TiRu2Si in Fm-3m | r2SCAN meta-GGA | ρ 8.72 g/cm3 | formation energy ΔEcp relative to the most competing phases -141 meV/atom | cohesive energy Ec 6.45 eV per atom
cryolite-type LuNa3F6 | r2SCAN meta-GGA | ρ 4.33 g/cm3 | formation energy ΔEcp relative to the most competing phases 42 meV/atom | cohesive energy Ec 4.79 eV per atom
2H-TaS2 | r²SCAN+rVV10 | ρ 6.96 g/cm3 | formation energy ΔEcp relative to the most competing phases -18 meV/atom | cohesive energy Ec 6.05 eV per atom [experiment: density 6.86 g/cm³ (hexagonal); TaS2 (phase not stated): cohesive energy 5.87 eV per atom]
CsCuO in Imma | r²SCAN+rVV10 | ρ 3.96 g/cm3 | cohesive energy Ec 3.59 eV per atom